Q: What does DFT (PBEsol) give for NiPdRh4Ti2 (space group Cmmm)?
A: The density of states within about 0.4 eV of the Fermi energy is 0.873 states/eV per atom and the ΔE_mix vs. P4/mmm TiRh2Ni and P4/mmm TiRh2Pd is 3.942 meV atom⁻¹.

Task: estimate the WC result for SrCa2Cr3Ni3P6 (space group F222) (remark: doubtful: it includes the strain energy of another functional's geometry).
Answer: ΔE_mix vs. I-4m2 SrCrNiP2 and I-4m2 CaCrNiP2 10.52 meV atom⁻¹

Task: estimate the DFT (r2SCAN) result for the neutral V_Ga defect in AuCa2Ga (space group P4/mmm) (32-atom host supercell, chemical potentials taken from the elemental phases) (remark: doubtful).
Answer: ΔEf 0.92 eV

Task: estimate the DFT (r2SCAN) result for a neutral Te vacancy in CuHg2GaTe4 (space group I-4) (32-atom cell).
Answer: calculated largest energy gap near the Fermi level 0.389 eV and calculated gap between the highest occupied and lowest unoccupied levels 0.389 eV

Q: What does MACE-MPA-0 (machine-learned potential) give for Rb2S4SrZn2 (space group C2/m)?
A: The cell volume per atom is 27.5 A^3/atom.

Task: estimate the SOGGA result for the Fe_Co defect in CoGePd (space group P-62m) (1 of 9 replaced) (remark: not the ground state; doubtful: it includes the strain energy of another functional's geometry).
Answer: ΔE_sub 0.18 eV

Q: What does DFT (PBEsol) give for the Sr_Cs defect in As3CsRb (space group Fmmm) (1 of 6 replaced)?
A: The calculated gap between the highest occupied and lowest unoccupied levels is 0.000 eV.

Task: estimate the DFT (r2SCAN) result for the (11-20) surface of MgCd2Se2Te (space group P3m1) (4.4 Å film).
Answer: valence band maximum below the vacuum level 6.07 eV

Task: estimate the DFT (PBEsol) result for CoIr2Ni(100) (space group I-4m2) (7.2 Å slab).
Answer: net spin moment 0.50 Bohr magnetons per atom

Task: estimate the DFT (PBEsol) result for the Au_Cu defect (site 5 of 5) in AgCu7 (space group P2/m) (1 of 28 replaced).
Answer: density of states within about 0.4 eV of the Fermi energy 0.294 states/eV per atom

Q: What does HSE12s give for GeMoZr(001) (space group Pnma) (4.1 Å slab)?
A: The calculated bandgap energy is 0.00 eV.

Task: estimate the optB88-vdW result for a neutral Ga-on-Ge antisite in YGaGe (space group P3m1) (24-atom cell, from the pure elements) (remark: doubtful: it includes the strain energy of another functional's geometry).
Answer: ΔEf -0.17 eV

Q: What does HSE06+D3 give for BiInSb2Se6 (space group Cm)?
A: The cell volume per atom is 27.4 A^3/atom.

Q: What does MS-B86bl give for the neutral Al_La defect in Al8CoLa2 (space group P4/mmm) (33-atom host supercell, chemical potentials taken from the elemental phases) (remark: doubtful: it includes the strain energy of another functional's geometry)?
A: The ΔEf is 2.46 eV.

Q: What does r2SCAN+rVV10 give for GeSc2Te (space group P6_3/mmc)?
A: The density of states within about 0.4 eV of the Fermi energy is 0.193 states/eV per atom.

Task: estimate the DFT (PBEsol) result for FeMn(11-20) (space group R-3m) (6.1 Å slab) (remark: doubtful: the cells may be in different spin or electronic states, so their differences needn't come from the stated change).
Answer: surface energy γ 3.21 J m⁻²

Q: What does HSE12 give for AlB13Nb14 (space group C2)?
A: The density of states within about 0.4 eV of the Fermi energy is 0.191 states/eV per atom.

Task: estimate the DFT (LDA) result for the (110) surface of RuCuAl2 (space group Fm-3m) (10.5 Å film) (remark: doubtful: it includes the strain energy of another functional's geometry).
Answer: surface energy γ 1.72 J m⁻²

Task: estimate the r2SCAN+D3(BJ) result for ordered Hf0.5Zr0.5SSe (space group Cm).
Answer: directionally averaged hole effective mass (harmonic mean) 0.332 m0

Q: What does DFT (r2SCAN) give for half-Heusler BiNiZr(110) (6.6 Å slab)?
A: The average nearest-neighbor distance is 2.647 Å, the slab thickness between the outermost nuclei is 4.825 Å and the shortest interatomic distance d_min is 2.572 Å.

Q: What does DFT (r2SCAN) give for the (110) surface of monoclinic AlNbO4 (space group C2/m) (7.2 Å film)?
A: The surface energy γ is 0.87 J m⁻².

Q: What does DFT (PBEsol) give for the (11-20) surface of ScZr2Rh4Zn (space group R-3m) (11.2 Å film)?
A: The workfunction is 4.22 eV.

Task: estimate the DFT (LDA) result for a two-dimensional (2D) nanosheet of ordered GaTe0.25Se0.25S0.5 (space group Pm) (1L) (remark: doubtful: it includes the strain energy of another functional's geometry).
Answer: formation energy per atom -0.52 eV per atom

Q: What does HSEsol give for DyMn2Ge2 (space group I4/mmm)?
A: The calculated bandgap energy is 0.00 eV.